the reaction cyclo[C(CH2CH3)CCHCHCH]* → cyclo[C(CHCH3)CCHCHCH]* + H* on Ru(10-15); optB88-vdW//rev-vdW-DF2 (remark: not checked against measurements); reaction energy at infinite separation of the adsorbed species: -0.29 eV
NH3 + I → NH2 + HI reaction with all species adsorbed on Mo(110); optB88-vdW//rev-vdW-DF2 (remark: not checked against measurements); reaction energy at infinite separation of the adsorbed species: 1.62 eV
hydroxylated α-cristobalite SiO2(101) with 4.9 single silanols per nm², reaction O-Hf(OEt)3* → O-HfH(OEt)2* + MeCH=O (β-hydride elimination; following O-H* + Hf(OEt)4 → O-Hf(OEt)3* + EtOH; the grafted Hf is bonded to one O and one OH of the surface), surface cell area 1.63 nm²; RPBE//r2SCAN+rVV10 (remark: not checked against measurements); energy of reaction to the separated products: 2.00 eV; surface reaction energy excluding product desorption: 1.68 eV; desorption energy of the gas-phase product: 0.33 eV